Simulation summary

r2SCAN+rVV10 run on tetragonal Al6 H5 Li5 in I4/mmm finished: volume = 11.3 Å³/atom
r2SCAN+rVV10 run on monoclinic Ba1 Hg2 O2 in C2/m finished: calculated band gap = 2.16 eV